Relaxed structures from a DFT study of these cases:
- MoCl5 adsorbed on a full inhibitor layer of aniline (bound by aniline → C6H6N* + ½ H2; 3.9 per nm²) on bare Cu(100)
- the reaction MoCl5 → MoCl4* + Cl* at a full inhibitor layer of aniline (bound by aniline → C6H6N* + ½ H2; 3.9 per nm²) on bare Cu(100)
- the reaction [C6H6N]* + MoCl5 → Cl* + [C6H6N]MoCl4* at a full inhibitor layer of aniline (bound by aniline → C6H6N* + ½ H2; 3.9 per nm²) on bare Cu(100)
- MoCl5 adsorbed on a full inhibitor layer of aniline (bound by aniline → C6H6N* + ½ H2; 3.9 per nm²), less one molecule per cell, on bare Cu(100)

They can include metastable forms and reference structures, such as a clean host or a free molecule. Learned potentials proposed many of the starting structures, and made any amorphous part.

A slab (C18Cu64H18N3), relaxed in r2SCAN+rVV10 with the first 32 atoms held:
103
Lattice="10.07 0 0 0 10.07 0 0 0 25" pbc="T T F"
Cu 1.259 1.259 6
Cu 3.776 1.259 6
Cu 6.294 1.259 6
Cu 8.811 1.259 6
Cu 1.259 3.776 6
Cu 3.776 3.776 6
Cu 6.294 3.776 6
Cu 8.811 3.776 6
Cu 1.259 6.294 6
Cu 3.776 6.294 6
Cu 6.294 6.294 6
Cu 8.811 6.294 6
Cu 1.259 8.811 6
Cu 3.776 8.811 6
Cu 6.294 8.811 6
Cu 8.811 8.811 6
Cu 0 0 7.78
Cu 2.518 0 7.78
Cu 5.035 0 7.78
Cu 7.552 0 7.78
Cu 0 2.518 7.78
Cu 2.518 2.518 7.78
Cu 5.035 2.518 7.78
Cu 7.552 2.518 7.78
Cu 0 5.035 7.78
Cu 2.518 5.035 7.78
Cu 5.035 5.035 7.78
Cu 7.552 5.035 7.78
Cu 0 7.552 7.78
Cu 2.518 7.552 7.78
Cu 5.035 7.552 7.78
Cu 7.552 7.552 7.78
Cu 1.275 1.229 9.544
Cu 8.788 1.219 9.567
Cu 3.814 1.272 9.581
Cu 6.291 1.267 9.594
Cu 1.244 3.793 9.555
Cu 3.752 3.819 9.578
Cu 6.276 3.776 9.55
Cu 8.831 3.78 9.563
Cu 1.267 6.298 9.585
Cu 3.756 6.294 9.637
Cu 6.249 6.287 9.583
Cu 8.834 6.267 9.562
Cu 1.298 8.8 9.578
Cu 3.801 8.817 9.592
Cu 6.299 8.826 9.59
Cu 8.78 8.83 9.578
Cu 2.479 2.5 11.213
Cu 7.6 2.529 11.236
Cu 5.056 0.071 11.336
Cu 10.068 2.439 11.258
Cu 7.554 5.042 11.26
Cu 7.577 7.507 11.268
Cu 10.034 7.577 11.253
Cu 0.032 10.05 11.282
Cu 2.529 0.036 11.394
Cu 5.036 2.568 11.389
Cu 2.459 5.036 11.393
Cu 5.043 5.04 11.409
Cu 9.999 4.962 11.435
Cu 5.065 7.531 11.376
Cu 2.496 7.611 11.399
Cu 7.624 10.045 11.525
N 4.828 3.775 12.968
N 1.219 5.192 12.962
N 6.584 0.138 13.212
H 7.478 3.323 13.156
H 1.059 6.173 13.164
H 1.667 2.566 13.342
H 3.853 3.822 13.259
C 5.362 8.121 13.415
C 5.398 9.563 13.388
C 4.147 0.188 13.542
H 6.489 1.12 13.471
C 4.136 7.443 13.548
H 6.294 7.602 13.618
C 2.911 8.148 13.585
C 2.935 9.559 13.638
H 4.169 1.262 13.7
H 4.141 6.377 13.746
H 2.019 0.023 13.873
H 2.006 7.639 13.889
C 7.001 3.633 14.095
C 5.623 3.885 14.117
C 1.294 4.518 14.182
C 1.561 3.143 14.266
H 8.849 3.559 15.17
C 7.787 3.768 15.23
C 5.053 4.261 15.347
H 3.983 4.443 15.404
C 1.117 5.218 15.39
H 0.871 6.275 15.356
H 1.879 1.447 15.536
C 1.665 2.508 15.497
C 7.211 4.157 16.434
C 5.84 4.394 16.482
C 1.223 4.578 16.614
C 1.504 3.217 16.682
H 7.822 4.263 17.322
H 5.372 4.69 17.414
H 1.079 5.15 17.524
H 1.591 2.717 17.638

A slab (C18Cu64H18N3), relaxed in r2SCAN+rVV10 with the first 32 atoms held:
103
Lattice="10.07 0 0 0 10.07 0 0 0 25" pbc="T T F"
Cu 1.259 1.259 6
Cu 3.776 1.259 6
Cu 6.294 1.259 6
Cu 8.811 1.259 6
Cu 1.259 3.776 6
Cu 3.776 3.776 6
Cu 6.294 3.776 6
Cu 8.811 3.776 6
Cu 1.259 6.294 6
Cu 3.776 6.294 6
Cu 6.294 6.294 6
Cu 8.811 6.294 6
Cu 1.259 8.811 6
Cu 3.776 8.811 6
Cu 6.294 8.811 6
Cu 8.811 8.811 6
Cu 0 0 7.78
Cu 2.518 0 7.78
Cu 5.035 0 7.78
Cu 7.552 0 7.78
Cu 0 2.518 7.78
Cu 2.518 2.518 7.78
Cu 5.035 2.518 7.78
Cu 7.552 2.518 7.78
Cu 0 5.035 7.78
Cu 2.518 5.035 7.78
Cu 5.035 5.035 7.78
Cu 7.552 5.035 7.78
Cu 0 7.552 7.78
Cu 2.518 7.552 7.78
Cu 5.035 7.552 7.78
Cu 7.552 7.552 7.78
Cu 1.269 1.23 9.548
Cu 8.807 1.247 9.53
Cu 6.275 3.772 9.549
Cu 3.8 1.256 9.592
Cu 6.267 1.276 9.589
Cu 1.246 3.797 9.557
Cu 3.752 3.795 9.571
Cu 8.836 3.797 9.565
Cu 1.266 6.301 9.579
Cu 3.768 6.279 9.613
Cu 6.282 6.293 9.584
Cu 8.815 6.299 9.603
Cu 1.295 8.808 9.579
Cu 3.806 8.825 9.592
Cu 6.3 8.809 9.591
Cu 8.774 8.779 9.585
Cu 2.485 2.49 11.216
Cu 7.56 5.014 11.237
Cu 7.587 0.038 11.283
Cu 7.593 2.51 11.262
Cu 10.06 2.458 11.253
Cu 5.056 7.507 11.325
Cu 0.012 7.588 11.269
Cu 10.05 10.055 11.281
Cu 2.473 0.024 11.407
Cu 5.063 0.062 11.378
Cu 5.057 2.55 11.407
Cu 2.456 5.026 11.383
Cu 5.022 5.017 11.379
Cu 10.005 5.004 11.445
Cu 2.549 7.598 11.365
Cu 7.606 7.556 11.529
N 4.781 3.827 12.96
N 1.227 5.213 12.969
H 3.796 3.796 13.219
H 7.46 4.042 13.184
H 1.217 6.202 13.201
N 6.457 7.372 13.165
H 0.98 2.553 13.263
H 6.297 6.401 13.43
C 5.341 8.123 13.383
C 5.459 9.56 13.413
C 4.318 0.297 13.539
C 4.028 7.563 13.577
C 3.021 9.8 13.577
H 6.446 9.976 13.595
H 4.437 1.358 13.725
C 2.904 8.396 13.677
H 2.175 0.358 13.83
H 3.938 6.496 13.753
H 1.937 7.981 13.939
C 5.534 3.802 14.14
C 6.93 3.93 14.137
C 1.118 3.097 14.202
C 1.249 4.494 14.166
C 7.661 3.905 15.315
H 8.74 4.009 15.275
H 0.964 1.332 15.403
C 1.107 2.407 15.406
H 3.816 3.541 15.415
C 4.897 3.642 15.383
C 1.385 5.16 15.397
H 1.483 6.241 15.406
C 7.017 3.75 16.538
C 1.244 3.08 16.615
C 5.632 3.617 16.559
C 1.384 4.465 16.597
H 5.111 3.494 17.502
H 7.589 3.732 17.457
H 1.491 5.013 17.526
H 1.232 2.538 17.552

A slab (C18Cl5Cu64H18MoN3, net moment 2.3 μB), relaxed in r2SCAN+rVV10 with the first 32 atoms held:
109
Lattice="10.07 0 0 0 10.07 0 0 0 25" pbc="T T F"
Cu 1.259 1.259 6
Cu 3.776 1.259 6
Cu 6.294 1.259 6
Cu 8.811 1.259 6
Cu 1.259 3.776 6
Cu 3.776 3.776 6
Cu 6.294 3.776 6
Cu 8.811 3.776 6
Cu 1.259 6.294 6
Cu 3.776 6.294 6
Cu 6.294 6.294 6
Cu 8.811 6.294 6
Cu 1.259 8.811 6
Cu 3.776 8.811 6
Cu 6.294 8.811 6
Cu 8.811 8.811 6
Cu 0 0 7.78
Cu 2.518 0 7.78
Cu 5.035 0 7.78
Cu 7.552 0 7.78
Cu 0 2.518 7.78
Cu 2.518 2.518 7.78
Cu 5.035 2.518 7.78
Cu 7.552 2.518 7.78
Cu 0 5.035 7.78
Cu 2.518 5.035 7.78
Cu 5.035 5.035 7.78
Cu 7.552 5.035 7.78
Cu 0 7.552 7.78
Cu 2.518 7.552 7.78
Cu 5.035 7.552 7.78
Cu 7.552 7.552 7.78
Cu 8.806 1.249 9.53
Cu 1.266 3.778 9.532
Cu 6.284 3.794 9.546
Cu 1.263 1.196 9.561
Cu 3.798 1.253 9.566
Cu 6.284 1.283 9.59
Cu 3.777 3.786 9.563
Cu 8.832 3.806 9.558
Cu 1.253 6.3 9.594
Cu 3.769 6.263 9.608
Cu 6.282 6.318 9.602
Cu 8.821 6.316 9.604
Cu 1.248 8.79 9.612
Cu 3.782 8.801 9.563
Cu 6.303 8.829 9.61
Cu 8.786 8.802 9.599
Cu 0.011 2.473 11.222
Cu 2.504 2.458 11.212
Cu 5.037 0.053 11.333
Cu 7.551 0.078 11.341
Cu 7.586 2.575 11.255
Cu 7.584 5.08 11.263
Cu 5.003 7.508 11.349
Cu 10.043 7.546 11.346
Cu 0.011 0.003 11.363
Cu 5.048 2.54 11.387
Cu 10.053 4.91 11.425
Cu 2.515 4.99 11.352
Cu 5.08 5.033 11.415
Cu 2.528 7.558 11.376
Cu 2.519 10.049 11.376
Cu 7.506 7.595 11.487
N 4.85 3.771 12.936
N 1.337 4.955 12.914
H 7.55 3.748 13.022
H 1.581 2.275 13.176
H 3.88 3.794 13.247
H 1.181 5.914 13.199
Cl 8.767 0.559 13.33
C 5.56 8.363 13.448
C 5.253 9.762 13.392
C 3.911 0.131 13.464
C 4.479 7.443 13.502
N 6.871 7.927 13.518
C 2.842 9.279 13.519
H 6.037 0.4 13.638
Cl 9.861 7.517 13.58
C 3.142 7.902 13.553
H 3.727 1.181 13.663
H 4.688 6.406 13.755
H 6.866 6.933 13.762
H 1.838 9.597 13.787
H 2.374 7.214 13.877
C 7.059 3.638 14.002
C 1.562 2.826 14.126
C 5.663 3.667 14.082
C 1.412 4.215 14.106
H 8.929 3.461 15.03
Mo 8.261 8.732 15.023
C 7.85 3.488 15.129
H 1.719 1.051 15.322
C 1.626 2.128 15.323
C 1.325 4.881 15.342
H 3.998 3.61 15.449
C 5.078 3.577 15.354
H 1.17 5.954 15.367
Cl 7.82 6.787 16.207
Cl 6.68 9.969 16.158
Cl 0.025 9.365 16.325
C 7.257 3.379 16.381
C 1.535 2.796 16.538
C 5.871 3.436 16.483
C 1.385 4.179 16.536
H 7.871 3.259 17.263
H 1.569 2.239 17.466
H 5.397 3.36 17.454
H 1.298 4.725 17.468

A slab (C18Cl5Cu64H18MoN3, net moment 2.2 μB), relaxed in r2SCAN+rVV10 with the first 32 atoms held:
109
Lattice="10.07 0 0 0 10.07 0 0 0 25" pbc="T T F"
Cu 1.259 1.259 6
Cu 3.776 1.259 6
Cu 6.294 1.259 6
Cu 8.811 1.259 6
Cu 1.259 3.776 6
Cu 3.776 3.776 6
Cu 6.294 3.776 6
Cu 8.811 3.776 6
Cu 1.259 6.294 6
Cu 3.776 6.294 6
Cu 6.294 6.294 6
Cu 8.811 6.294 6
Cu 1.259 8.811 6
Cu 3.776 8.811 6
Cu 6.294 8.811 6
Cu 8.811 8.811 6
Cu 0 0 7.78
Cu 2.518 0 7.78
Cu 5.035 0 7.78
Cu 7.552 0 7.78
Cu 0 2.518 7.78
Cu 2.518 2.518 7.78
Cu 5.035 2.518 7.78
Cu 7.552 2.518 7.78
Cu 0 5.035 7.78
Cu 2.518 5.035 7.78
Cu 5.035 5.035 7.78
Cu 7.552 5.035 7.78
Cu 0 7.552 7.78
Cu 2.518 7.552 7.78
Cu 5.035 7.552 7.78
Cu 7.552 7.552 7.78
Cu 8.789 1.235 9.54
Cu 1.267 3.788 9.527
Cu 1.247 1.212 9.552
Cu 3.797 1.258 9.586
Cu 6.265 1.27 9.609
Cu 3.782 3.803 9.561
Cu 6.284 3.783 9.552
Cu 8.832 3.787 9.563
Cu 1.278 6.306 9.589
Cu 3.784 6.288 9.616
Cu 6.277 6.308 9.601
Cu 8.845 6.279 9.566
Cu 1.248 8.797 9.606
Cu 3.785 8.833 9.577
Cu 6.288 8.824 9.628
Cu 8.788 8.799 9.576
Cu 0.004 2.468 11.224
Cu 2.493 2.491 11.204
Cu 7.579 2.532 11.266
Cu 2.537 5.007 11.347
Cu 7.586 5.021 11.256
Cu 0.028 7.559 11.314
Cu 2.454 0.026 11.37
Cu 7.498 0.014 11.357
Cu 5.021 0.076 11.429
Cu 5.038 2.576 11.397
Cu 0.022 4.913 11.409
Cu 5.096 5.083 11.427
Cu 7.53 7.517 11.361
Cu 2.564 7.595 11.376
Cu 5.037 7.571 11.396
Cu 10.033 10.069 11.355
N 4.806 3.829 12.936
N 1.368 5.054 12.915
H 7.494 3.749 13.099
H 3.828 3.882 13.216
H 1.271 6.031 13.163
H 1.365 2.374 13.253
Cl 8.95 6.902 13.255
Cl 8.621 0.265 13.358
C 3.78 0.392 13.517
C 3.974 7.646 13.508
C 2.709 8.277 13.485
C 2.602 9.689 13.476
C 5.057 9.865 13.569
H 1.643 0.06 13.726
H 3.709 1.463 13.671
C 5.162 8.439 13.704
H 4.023 6.591 13.762
H 1.819 7.724 13.764
H 5.899 0.402 13.88
C 6.976 3.628 14.062
C 5.579 3.681 14.104
C 1.315 4.344 14.127
N 6.294 7.865 14.135
C 1.334 2.946 14.188
H 6.197 6.852 14.21
H 8.808 3.418 15.145
Mo 8.039 8.461 15.071
C 7.728 3.451 15.21
C 1.22 5.055 15.335
H 1.162 6.139 15.321
H 1.243 1.201 15.443
C 1.265 2.283 15.408
H 3.868 3.616 15.415
C 4.952 3.569 15.354
Cl 0.212 8.783 15.766
C 7.094 3.332 16.442
Cl 6.984 9.997 16.4
C 5.708 3.397 16.505
C 1.158 4.39 16.549
Cl 7.762 6.671 16.512
C 1.186 3 16.597
H 7.681 3.197 17.341
H 1.13 2.477 17.542
H 5.203 3.312 17.459
H 1.072 4.97 17.46
